compound, system, functional, e²qQ/h of ²⁷Al [MHz], Voronoi spin population of the atom [electrons]
2H-aluminum nitride, "Ga(Al)–Ca(Al) center, charge 0, spin 1/2, about C1 symmetry, nucleus: Al with 4 N at 1.86 to 1.93 Å, 1.93 Å from the atom with the most spin", PBEsol on HSE06 geometries, 7.58, 0.002